NiCdCl4 (C2/m, no. 12), 2D form, 2L by r2SCAN+rVV10 → electron affinity χ 5.20 eV